Q: What does r2SCAN+rVV10 give for In<sub>2</sub>Fe<sub>3</sub>Si<sub>4</sub> in Cmcm, No. 63 (remark: doubtful: it includes the strain energy of another functional's geometry)?
A: The E<sub>f</sub> is 0.04 eV per atom.

Task: estimate the GAM result for W<sub>2</sub>PbSrO<sub>8</sub> in I-4, No. 82.
Answer: E<sub>f</sub> -2.03 eV per atom

Q: What does rev-vdW-DF2 give for Ti<sub>2</sub>I<sub>3</sub>Br<sub>3</sub> in Amm2, No. 38?
A: The E<sub>f</sub> is -1.33 eV per atom.

Q: What does rev-vdW-DF2 give for Sn<sub>2</sub>N<sub>2</sub>BrI in Pmm2, No. 25?
A: The E<sub>f</sub> is -0.19 eV per atom.

Q: What does HSE06 give for In<sub>4</sub>Au<sub>2</sub>Pd in R-3m, No. 166 (remark: doubtful: it includes the strain energy of another functional's geometry)?
A: The E<sub>f</sub> is -0.34 eV per atom.

Q: What does HSE06 give for In<sub>2</sub>NiCu<sub>3</sub>Au<sub>2</sub> in Amm2, No. 38?
A: The E<sub>f</sub> is -0.08 eV per atom.

Task: estimate the SCAN+rVV10 result for Sc<sub>3</sub>GaN<sub>3</sub>As in P3m1, No. 156.
Answer: E<sub>f</sub> -1.19 eV per atom

Task: estimate the PET-MAD-S 1.6 (machine-learned potential) result for Cd<sub>4</sub>PbS<sub>5</sub> in I4/mmm, No. 139.
Answer: E<sub>f</sub> -0.71 eV per atom